Simulation summary

When MnVO4 (space group Imma) is calculated with r2SCAN+U, the maximum on-site magnetic moment is 3.28 Bohr magnetons, the net magnetization is 0.00 T and the energy of the lowest non-ferromagnetic order relative to the ferromagnetic state is -36 meV per magnetic atom.
We ran DFT-r2SCAN on Mn2PtO6 (space group P42/mnm) and found that its maximum on-site magnetic moment is 2.39 Bohr magnetons, its net magnetization is 0.00 T and its energy of the lowest non-ferromagnetic order relative to the ferromagnetic state is -61 meV per magnetic atom.
We ran DFT-r2SCAN on LiFe2Al (space group I4/mmm) (remark: the magnetic order is undecided) and found that its maximum on-site magnetic moment is 2.67 Bohr magnetons, its net magnetization is 0.00 T, its Fermi-level spin polarization magnitude is 0.00 % and its energy of the lowest non-ferromagnetic order relative to the ferromagnetic state is -4 meV per magnetic atom.
We ran DFT-PBEsol on Ti3Mn4AlH (space group Pmmm) and found that its maximum on-site magnetic moment is 1.34 Bohr magnetons, its net magnetization is 0.38 T, its Fermi-level spin polarization magnitude is 70 % and its energy of the lowest non-ferromagnetic order relative to the ferromagnetic state is 31 meV per magnetic atom.
We ran DFT-r2SCAN on VPt2Al3 (space group C2/m) (remark: the magnetic order is undecided) and found that its maximum on-site magnetic moment is 2.21 Bohr magnetons, its net magnetization is 0.36 T and its Fermi-level spin polarization magnitude is 35 %.
When Ni2MnTe2 (space group P-3m1) is calculated with DFT-r2SCAN, the maximum on-site magnetic moment is 4.28 Bohr magnetons, the net magnetization is 0.42 T, the Fermi-level spin polarization magnitude is 48 % and the energy of the lowest non-ferromagnetic order relative to the ferromagnetic state is 36 meV per magnetic atom.
When KGd4H3Br8 (space group Pmm2) is calculated with DFT-r2SCAN (remark: the magnetic order is undecided), the maximum on-site magnetic moment is 6.93 Bohr magnetons, the net magnetization is 0.00 T and the energy of the lowest non-ferromagnetic order relative to the ferromagnetic state is -23 meV per magnetic atom.
When Sr2Nb2O5 (space group P4/mmm) is calculated with DFT-r2SCAN, the maximum on-site magnetic moment is 0.31 Bohr magnetons, the net magnetization is 0.00 T, the Fermi-level spin polarization magnitude is 0.00 % and the energy of the lowest non-ferromagnetic order relative to the ferromagnetic state is -5 meV per magnetic atom.
When CrTiMoO6 (space group P42nm) is calculated with r2SCANh, the maximum on-site magnetic moment is 2.42 Bohr magnetons, the net magnetization is 0.50 T and the energy of the lowest non-ferromagnetic order relative to the ferromagnetic state is 5 meV per magnetic atom.
We ran DFT-r2SCAN on Mn5Al2Si3 (space group C2/m) and found that its maximum on-site magnetic moment is 2.88 Bohr magnetons, its net magnetization is 0.00 T, its Fermi-level spin polarization magnitude is 0.00 % and its energy of the lowest non-ferromagnetic order relative to the ferromagnetic state is -47 meV per magnetic atom.
When CuMoF5 (space group P-1) is calculated with r2SCAN+U, the maximum on-site magnetic moment is 1.69 Bohr magnetons and the net magnetization is 0.00 T.
We ran r2SCAN+U on MgNiZrO4 (space group Pnma) and found that its maximum on-site magnetic moment is 1.66 Bohr magnetons, its net magnetization is 0.00 T and its energy of the lowest non-ferromagnetic order relative to the ferromagnetic state is -1 meV per magnetic atom.